Calculated properties

Co-Pd-Cu-Sn compound CoPdCuSn [#156]; GGA-PBEsol; E<sub>f</sub> 0.18 eV per atom
V-Mn-Al compound VMnAl<sub>2</sub> [#216]; GGA-PBEsol; E<sub>f</sub> -0.26 eV per atom
BaSn2Ge [I-42m]; GGA-PBEsol; E<sub>f</sub> -0.46 eV per atom
SrMgZnGe2 [I-4m2]; HSE (remark: doubtful: it includes the strain energy of another functional's geometry); E<sub>f</sub> -0.43 eV per atom
Pd-Au-Ga compound Pd<sub>3</sub>Au<sub>3</sub>Ga<sub>2</sub> [#189]; PET-MAD-S 1.6 (machine-learned potential); E<sub>f</sub> -0.38 eV per atom
NbTe<sub>2</sub>Se [#6]; SevenNet-0 (machine-learned potential) (remark: doubtful: it includes the strain energy of another functional's geometry); E<sub>f</sub> -0.45 eV per atom
Mn<sub>4</sub>Ru<sub>8</sub>Sb<sub>3</sub>As [#221]; GGA-PBEsol; E<sub>f</sub> -0.08 eV per atom
titanium chromium telluride (TiCr<sub>3</sub>Te<sub>8</sub>) [#166]; PET-OMat-S (machine-learned potential) (remark: doubtful: it includes the strain energy of another functional's geometry); E<sub>f</sub> -0.31 eV per atom
Pt<sub>3</sub>TeS<sub>4</sub>Se [#146]; rMS-RPBEl (remark: doubtful: it includes the strain energy of another functional's geometry); E<sub>f</sub> -0.24 eV per atom
yttrium aluminum sulfide (Y<sub>3</sub>Al<sub>2</sub>S<sub>6</sub>) [#12]; GGA-PBEsol; E<sub>f</sub> -1.54 eV per atom
cesium rubidium palladium hydride (Cs<sub>3</sub>RbPd<sub>2</sub>H<sub>4</sub>) [#38]; DFT-LDA; E<sub>f</sub> -0.31 eV per atom
Ga6Se5S [Cm], sheet, 1 layer; r2SCAN+D3(BJ); E<sub>f</sub> -0.65 eV per atom